Simulation summary

BiSr2RbO5(1 0 0) surface (Immm, no. 71), 4.2 Å thick film
functional: HSE06
mean NN distance: 2.216 Å
slab thickness d between the centres of the outermost atoms: 3.054 Å
minimum distance between any two atoms: 2.030 Å

La4GeP2(1 1 0) surface (Cmcm, no. 63), 8.1 Å thick film
functional: r2SCAN
mean NN distance: 2.856 Å
slab thickness d between the centres of the outermost atoms: 7.896 Å
minimum distance between any two atoms: 2.775 Å

Pt6Cu5Sb (Immm), (001) surface, 11.9 Å film
functional: r2SCAN
mean NN distance: 2.619 Å
slab thickness d between the centres of the outermost atoms: 10.16 Å
minimum distance between any two atoms: 2.575 Å

Hf2InC (R3m), (11-20) surface, 4.9 Å film
functional: r2SCAN
mean NN distance: 2.365 Å
slab thickness d between the centres of the outermost atoms: 3.209 Å
minimum distance between any two atoms: 2.111 Å

Ir2Fe(11-20) surface (P-3m1, no. 164), 5.3 Å thick film
functional: r2SCAN
mean NN distance: 2.483 Å
slab thickness d between the centres of the outermost atoms: 4.057 Å
minimum distance between any two atoms: 2.443 Å

Hf2ZrS4Se2 (Cm), sheet, 2 layers
functional: HSE06+D3
mean NN distance: 2.562 Å
z_max − z_min of the atomic positions: 9.240 Å
average interlayer distance d: 6.193 Å

Sc2In3N5 (R3m), (11-20) surface, 7.0 Å film
functional: HSE06
mean NN distance: 2.055 Å
slab thickness d between the centres of the outermost atoms: 5.409 Å
minimum distance between any two atoms: 1.979 Å

SnVTi2, film, in (110) orientation,, thickness t ≈ 12 Å (ordered-cell indices), Ge substitution at the outermost Sn sites
functional: PBEsol
mean NN distance: 2.652 Å
z_max − z_min of the atomic positions: 9.646 Å
substituent–host NN distance in the slab: 2.799 Å

Ag2Ba4N, film, in (010) orientation,, thickness t ≈ 12 Å (ordered-cell indices), Pb substitution at the outermost Ba sites
functional: PBEsol
mean NN distance: 2.600 Å
z_max − z_min of the atomic positions: 10.25 Å
substituent–host NN distance in the slab: 2.299 Å

RhSc4Mg3(1 1 0) surface (P4/mmm, no. 123), 4.6 Å thick film
functional: r2SCAN
mean NN distance: 2.850 Å
slab thickness d between the centres of the outermost atoms: 2.292 Å
minimum distance between any two atoms: 2.576 Å

CuRhIrBa(11-20) surface (R3m, no. 160), 6.5 Å thick film
functional: PBEsol
mean NN distance: 2.587 Å
slab thickness d between the centres of the outermost atoms: 4.507 Å
minimum distance between any two atoms: 2.399 Å

Ta2Zr3C5(1 0 0) surface (C2/m, no. 12), 9.3 Å thick film
functional: r2SCAN
mean NN distance: 2.139 Å
slab thickness d between the centres of the outermost atoms: 8.117 Å
minimum distance between any two atoms: 2.026 Å

Ir3Zn (P-6m2), (11-20) surface, 8.2 Å film
functional: PBEsol
mean NN distance: 2.558 Å
slab thickness d between the centres of the outermost atoms: 6.862 Å
minimum distance between any two atoms: 2.522 Å

MoNi3 (P63/mmc), (10-10) surface, 8.7 Å film
functional: r2SCAN
mean NN distance: 2.431 Å
slab thickness d between the centres of the outermost atoms: 6.996 Å
minimum distance between any two atoms: 2.377 Å

LaCa4Se5, film, in (001) orientation,, film thickness ~15 Å, {100}-oriented with respect to the parent cubic axes, Sr in place of the outermost Ca
functional: PBEsol
mean NN distance: 2.952 Å
z_max − z_min of the atomic positions: 12.06 Å
substituent–host NN distance in the slab: 2.952 Å

BiGaPd2Ti2(1 1 0) surface (I-42d, no. 122), 6.5 Å thick film
functional: r2SCAN
mean NN distance: 2.544 Å
slab thickness d between the centres of the outermost atoms: 5.054 Å
minimum distance between any two atoms: 2.475 Å

FeAs, film, in (001) orientation,, t ≈ 9 Å, outermost As atoms replaced with P
functional: PBEsol
mean NN distance: 2.265 Å
z_max − z_min of the atomic positions: 7.585 Å
substituent–host NN distance in the slab: 2.212 Å

NiCaPN(1 0 0) surface (P4/nmm, no. 129), 9.0 Å thick film
functional: r2SCAN
mean NN distance: 1.946 Å
slab thickness d between the centres of the outermost atoms: 7.419 Å
minimum distance between any two atoms: 1.605 Å

Rb2Li2PbO4 (C2/m), (010) surface, 3.4 Å film
functional: r2SCAN
mean NN distance: 2.054 Å
slab thickness d between the centres of the outermost atoms: 1.880 Å
minimum distance between any two atoms: 1.822 Å

Hg2CuTi-type CoMn2Ge(1 1 0) surface, 8.0 Å thick film
functional: PBEsol
remark: doubtful
mean NN distance: 2.391 Å
slab thickness d between the centres of the outermost atoms: 6.364 Å
minimum distance between any two atoms: 2.348 Å

HgCd4SeTe4(0 1 0) surface (Cm, no. 8), 9.1 Å thick film
functional: HSE06
mean NN distance: 2.721 Å
slab thickness d between the centres of the outermost atoms: 7.460 Å
minimum distance between any two atoms: 2.598 Å

CoRh3Ru3(11-20) surface (R3m, no. 160), 5.3 Å thick film
functional: r2SCAN
mean NN distance: 2.492 Å
slab thickness d between the centres of the outermost atoms: 3.873 Å
minimum distance between any two atoms: 2.363 Å

AlCr5(1 0 1) surface (P4/mmm, no. 123), 5.5 Å thick film
functional: r2SCAN
remark: doubtful
mean NN distance: 2.560 Å
slab thickness d between the centres of the outermost atoms: 4.865 Å
minimum distance between any two atoms: 2.508 Å

Mo8TaTi3(0 0 1) surface (Immm, no. 71), 14.3 Å thick film
functional: r2SCAN
mean NN distance: 2.635 Å
slab thickness d between the centres of the outermost atoms: 12.79 Å
minimum distance between any two atoms: 2.439 Å